Computed values

clean Cu(111) surface, F atom (bonded to I, and to Cu of the surface; F-I 2.13 Å, F-surface Cu 2.12 Å; one of 2 alike) of intact adsorbed IF5, 1.14 nm⁻² coverage; RPBE ΔSCF on r2SCAN+rVV10 geometries (remark: not checked against measurements; partly dissociated, with a bond stretched by over 18%); core-level F 1s binding-energy shift (relative to F bonded to I in gaseous IF5, 1.89 Å from its heavy neighbour, after adding the adsorbate-free surface's work function) -4.77 eV
bare Si(100) in the p(2×2) buckled-dimer reconstruction, F atom (bonded to Si of the surface) of reacted HF (split into F (on Si) and H (on Si)), 0.85 nm⁻² coverage; HSE06 ΔSCF on r2SCAN+rVV10 geometries (remark: not checked against measurements; other products may be lower); core-level F 1s binding-energy shift (relative to F bonded to H in gaseous HF) -3.78 eV
clean MgO(100) surface, F atom (bonded to Si, and to Mg of the surface; one of 4 alike) of intact adsorbed SiF4, 0.71 nm⁻² coverage; r2SCAN ΔSCF on r2SCAN+rVV10 geometries (remark: not checked against measurements); core-level F 1s binding-energy shift (relative to F bonded to Si in gaseous SiF4) -3.34 eV; initial-state part of the F 1s shift (relative to F bonded to Si in gaseous SiF4) -1.76 eV; final-state (screening) part of the F 1s shift (relative to F bonded to Si in gaseous SiF4) -1.58 eV
hydroxylated α-Al₂O₃(0001) slab carrying 15.3 bridging OH groups per square nanometer of surface, F atom (bonded to 2 Al of the surface) of reacted SnF4 (split into F3HOSn (with OH from the slab, on O) and F (on Al)), 0.73 nm⁻² coverage; HSE06 ΔSCF on r2SCAN+rVV10 geometries (remark: not checked against measurements; other products may be lower); core-level F 1s binding-energy shift (relative to F bonded to Sn in gaseous SnF4) -3.57 eV
(111)-oriented CoSi₂ with a bare surface ending in the atomic planes Si, Co, Si, F atom (bonded to Si of the surface; one of 3 alike) of reacted ClF3 (split into Cl (on Si) and 3 × F (on Si)), 0.91 nm⁻² coverage; PBEsol ΔSCF on r2SCAN+rVV10 geometries (remark: not checked against measurements; other products may be lower); core-level F 1s binding-energy shift (relative to F bonded to Cl in gaseous ClF3, the mean over its unlike such atoms, after adding the adsorbate-free surface's work function) -2.91 eV
monoclinic HfO₂(1̄11) fluorinated to 18.3 F atoms/nm², F atom (bonded to Hf of the surface) of reacted F2 (split into 2 × F (on Hf)), 0.76 nm⁻² coverage; PBEsol ΔSCF on r2SCAN+rVV10 geometries (remark: not checked against measurements; the surface is metastable, as it has a lower form; other products may be lower); core-level F 1s binding-energy shift (relative to F bonded to F in gaseous F2) -4.56 eV
β-Si₃N₄(0001) surface with 6.0 NH₂ and 6.0 NH groups per nm², F atom (in F4H3MoN2; bonded to Mo; accepting 2 H bonds from N; one of 3 alike) of the adsorbed product of the step N-MoF5* + N2H4 → N-MoF4(NHNH2)* + HF (earlier: MoF6 binds at N-H and loses F as HF), 0.67 nm⁻² coverage; HSE06 ΔSCF on r2SCAN+rVV10 geometries (remark: not checked against measurements; the product may have lower forms); core-level F 1s binding-energy shift (relative to F bonded to Mo in gaseous MoF6) -5.94 eV
clean Ru(0001) surface, F atom (bonded to Ta, and to Ru of the surface; one of 3 alike) of intact adsorbed TaF5, 0.99 nm⁻² coverage; r2SCAN ΔSCF on r2SCAN+rVV10 geometries (remark: not checked against measurements); core-level F 1s binding-energy shift (relative to F bonded to Ta in gaseous TaF5, 1.88 Å from its heavy neighbour, after adding the adsorbate-free surface's work function) -3.08 eV; initial-state part of the F 1s shift (relative to F bonded to Ta in gaseous TaF5, 1.88 Å from its heavy neighbour, after adding the adsorbate-free surface's work function) -0.03 eV; final-state (screening) part of the F 1s shift (relative to F bonded to Ta in gaseous TaF5, 1.88 Å from its heavy neighbour, after adding the adsorbate-free surface's work function) -3.05 eV
clean RuAl(110) surface, F atom (bonded to C; one of 3 alike) of intact adsorbed CF3COOH, 1.00 nm⁻² coverage; PBEsol ΔSCF on r2SCAN+rVV10 geometries (remark: not checked against measurements); core-level F 1s binding-energy shift (relative to F bonded to C in gaseous CF3COOH, after adding the adsorbate-free surface's work function) -2.01 eV
bare monoclinic ZrO2(-111), F atom (bonded to 2 Zr of the surface) of reacted F2 (split into 2 × F (on Zr)), coverage 0.75 per nm²; HSE06 ΔSCF on r2SCAN+rVV10 geometries (remark: not checked against measurements; other products may be lower); core-level F 1s binding-energy shift (relative to F bonded to F in gaseous F2) -7.05 eV
clean Mo(110) surface, F atom (bonded to 3 Mo of the surface; one of 3 alike) of reacted ClF3 (split into Cl (on Mo) and 3 × F (on Mo)), 0.89 nm⁻² coverage; PBEsol ΔSCF on r2SCAN+rVV10 geometries (remark: not checked against measurements; other products may be lower); core-level F 1s binding-energy shift (relative to F bonded to Cl in gaseous ClF3, the mean over its unlike such atoms, after adding the adsorbate-free surface's work function) -3.71 eV
clean TiN(100) surface, F atom (bonded to Ti of the surface; one of 3 alike) of reacted ClF3 (split into Cl (on Ti) and 3 × F (on Ti)), 0.86 nm⁻² coverage; PBEsol ΔSCF on r2SCAN+rVV10 geometries (remark: not checked against measurements; other products may be lower); core-level F 1s binding-energy shift (relative to F bonded to Cl in gaseous ClF3, the mean over its unlike such atoms, after adding the adsorbate-free surface's work function) -6.38 eV
clean C54-TiSi₂(001) slab, F atom (bonded to C, and to Ti of the surface) of intact adsorbed CHF3, 0.64 nm⁻² coverage; RPBE ΔSCF on r2SCAN+rVV10 geometries (remark: not checked against measurements; the thin slab distorts; the surface is metastable, as it has a lower form); core-level F 1s binding-energy shift (relative to F bonded to C in gaseous CHF3, after adding the adsorbate-free surface's work function) -2.12 eV
zinc-blende SiGe, F in an interstitial position paired with substitutional P on the Ge site (Fᵢ–P_Ge), an ordered alloy, charge 0, atom: F with 1 Si at 1.77 Å, part of the defect; r2SCAN ΔSCF (remark: such values missed their lab check, which had only other elements; one k-point can split like atoms by about 0.3 eV); core-level F 1s binding-energy shift (relative to interstitial F at charge -1) 0.79 eV; initial-state part of the F 1s shift (relative to interstitial F at charge -1) 0.62 eV; final-state (screening) part of the F 1s shift (relative to interstitial F at charge -1) 0.17 eV
2H-MoS₂, substitutional F on the S site paired with substitutional C on the S site (F_S–C_S), 2H polytype, at the measured lattice, charge -1, atom: F with 3 Mo at 2.23 to 2.79 Å, 1 C at 2.51 Å and 2 S at 2.87 Å, part of the defect; HSE06 ΔSCF on r2SCAN geometries (remark: such values missed their lab check, which had only other elements); core-level F 1s binding-energy shift (relative to F on S's site at charge -1) -0.30 eV
bare Ir(111), F atom (bonded to Mo; F-Mo 1.84 Å; one of 2 alike) of intact adsorbed MoF6, coverage 0.98 per nm²; r2SCAN ΔSCF on r2SCAN+rVV10 geometries (remark: not checked against measurements; partly dissociated, with a bond stretched by over 18%); core-level F 1s binding-energy shift (relative to F bonded to Mo in gaseous MoF6, after adding the adsorbate-free surface's work function) -4.23 eV; initial-state part of the F 1s shift (relative to F bonded to Mo in gaseous MoF6, after adding the adsorbate-free surface's work function) -1.55 eV; final-state (screening) part of the F 1s shift (relative to F bonded to Mo in gaseous MoF6, after adding the adsorbate-free surface's work function) -2.68 eV
4H-SiC (space group P63mc), F on C's site next to interstitial F, 4H polytype, charge +2, on the C site with 4 Si at 1.89 Å, atom: F with 2 Si at 1.76 to 1.77 Å and 1 F at 2.03 Å, part of the defect; r2SCAN ΔSCF (remark: such values missed their lab check, which had only other elements); core-level F 1s binding-energy shift (relative to F on C's site at charge +1) 0.72 eV; initial-state part of the F 1s shift (relative to F on C's site at charge +1) 0.38 eV; final-state (screening) part of the F 1s shift (relative to F on C's site at charge +1) 0.34 eV
a-SiO₂ (4.1 Si-CH₃/nm²), F atom (in C4F5; bonded to C; F-C 1.30 Å) of reacted hexafluorobutadiene (split into C5H3F5 (with CH3 from the slab, with no bond to the surface) and F (on Si)), 0.69 nm⁻² coverage; r2SCAN ΔSCF on r2SCAN+rVV10 geometries (remark: not checked against measurements; one small patch, and a learned potential made the glass; other products may be lower); core-level F 1s binding-energy shift (relative to F bonded to C in gaseous C4F6, 1.35 Å from its heavy neighbour) -0.11 eV; initial-state part of the F 1s shift (relative to F bonded to C in gaseous C4F6, 1.35 Å from its heavy neighbour) 0.78 eV; final-state (screening) part of the F 1s shift (relative to F bonded to C in gaseous C4F6, 1.35 Å from its heavy neighbour) -0.89 eV
amorphous InGaZnO₄ bearing 6.9 OH groups per square nanometer, F atom (in F5W; bonded to W; accepting an H bond from O; one of 4 alike) of the adsorbed product of the step O-H* + WF6 → O-WF5* + HF, 0.86 nm⁻² coverage; PBEsol ΔSCF on r2SCAN+rVV10 geometries (remark: not checked against measurements; one small patch, and a learned potential made the glass; the surface is metastable, as it has a lower form; the product may have lower forms); core-level F 1s binding-energy shift (relative to F bonded to W in gaseous WF6) -3.48 eV
bare NiSi(010), in the setting Pnma, whose b is the shortest axis, F atom (bonded to Si of the surface) of adsorbed atomic F, coverage 0.89 per nm²; PBEsol ΔSCF on r2SCAN+rVV10 geometries (remark: not checked against measurements; the thin slab distorts; the surface is metastable, as it has a lower form); core-level F 1s binding-energy shift (relative to F bonded to H in gaseous HF, after adding the adsorbate-free surface's work function) -4.48 eV
bare W(110), F atom (in F4Mo; bonded to Mo, and to W of the surface; one of 3 alike) of reacted MoF6 (split into F4Mo (on W) and 2 × F (on W)), coverage 0.88 per nm²; r2SCAN ΔSCF on r2SCAN+rVV10 geometries (remark: not checked against measurements; other products may be lower); core-level F 1s binding-energy shift (relative to F bonded to Mo in gaseous MoF6, after adding the adsorbate-free surface's work function) -3.80 eV; initial-state part of the F 1s shift (relative to F bonded to Mo in gaseous MoF6, after adding the adsorbate-free surface's work function) -1.00 eV; final-state (screening) part of the F 1s shift (relative to F bonded to Mo in gaseous MoF6, after adding the adsorbate-free surface's work function) -2.80 eV
hafnium zirconium oxide HfZrO₄ (space group Pc, monoclinic), substitutional F on the O site paired with substitutional C on the O site (F_O–C_O), polar orthorhombic phase, Hf and Zr in alternate (001) planes, charge -1, on the O site with 2 Hf at 2.12 to 2.24 Å and 2 Zr at 2.15 to 2.26 Å and the O site with 2 Zr at 2.03 to 2.16 Å and 1 Hf at 2.13 Å, atom: F with 2 Zr at 2.09 to 2.37 Å, 1 Hf at 2.27 Å, 1 C at 2.59 Å and 3 O at 2.66 to 2.69 Å, part of the defect; r2SCAN ΔSCF (remark: such values missed their lab check, which had only other elements); core-level F 1s binding-energy shift (relative to F on O's site at charge +1) -0.61 eV; initial-state part of the F 1s shift (relative to F on O's site at charge +1) -0.50 eV; final-state (screening) part of the F 1s shift (relative to F on O's site at charge +1) -0.11 eV
wurtzite ZnO (space group P63mc), F on O's site next to Mg on Zn's site, charge +1, atom: F with 1 Mg at 1.97 Å and 3 Zn at 2.21 to 2.27 Å, part of the defect; HSE06 ΔSCF on r2SCAN geometries (remark: such values missed their lab check, which had only other elements); core-level F 1s binding-energy shift (relative to F on O's site at charge +1) 0.36 eV
clean NiAl(110) surface, F atom (in C4F4; bonded to C; F-C 1.37 Å; one of 2 alike) of reacted hexafluorobutadiene (split into 2 × F (on Al) and C4F4 (on Al and Ni)), 1.08 nm⁻² coverage; PBEsol ΔSCF on r2SCAN+rVV10 geometries (remark: not checked against measurements; other products may be lower); core-level F 1s binding-energy shift (relative to F bonded to C in gaseous C4F6, 1.31 Å from its heavy neighbour, after adding the adsorbate-free surface's work function) -4.26 eV